At the r2SCAN meta-GGA level, cadmium aluminum sulfide [C2] shows an a of 7.912 Å, a b of 10.15 Å, a c-axis lattice parameter of 5.594 Å, a calculated density of 3.080 g/cc, an average nearest-neighbor distance ⟨d_NN⟩ of 2.297 Å and an Al–neighbour distance averaged over the 4 closest atoms of 2.257 Å. In experiments on CdAl2S4 (thiogallate, I-4), the density is 3.06 g/cm³.
At the PET-OMAD-S (machine-learned potential) level, the (001) surface plane of scheelite-type zirconium(IV) silicate (10.5 Å thick film) shows a surface energy σ of 1.1 J m⁻².
According to RPBE, the (100) surface plane of CdF4Zn [Cmmm] (13.9 Å thick film) has a calculated lowest direct bandgap of 2.754 eV.
According to GGA-PBEsol, AgClLi3P [R3m] has an a of 7.088 Å, a c-axis lattice parameter of 8.106 Å, a calculated density of 2.756 g/cc, an average nearest-neighbor distance ⟨d_NN⟩ of 2.358 Å and a separation of the closest pair of atoms of 2.330 Å.
At the rVV10 level, a sheet of HfS2TaTe2 [P2/m] (number of layers: 1) shows a WF of 4.7 eV.
At the RPBE+D3 level, a sheet of BiSbS3 [Pnma] (1 layer) shows an E_vac − E_VBM of 5.5 eV.
According to BLYP, V_Ta× in θ-tantalum(III) nitride (supercell of 36 atoms) has a DOS within ~0.4 eV of E_F of 0.193 states/eV per atom.
At the vdW-DF-cx level, the (001) surface plane of IrRu2 [C2/m] (6.2 Å thick film) (remark: doubtful: it includes the strain energy of another functional's geometry) shows a surface energy σ of 3.8 J m⁻².
According to GGA-PBE, a sheet of CrSiTe3 has a CBM depth below vacuum of 4.4 eV.
At the GGA-PBEsol level, Cd2Se3TeZn2 [P3m1] shows an a of 4.213 Å and a c-axis lattice parameter of 13.88 Å.
According to PET-MAD-S 1.6 (machine-learned potential), the (100) surface plane of CGe2Si2Sn [Imm2] (5.4 Å thick film) has a surface energy σ of 0.8 J m⁻².
At the PBE0@PBE level, the (001) surface of NaPF6 [Fm-3m] (11.7 Å film) shows a CBM depth below vacuum of 1.4 eV.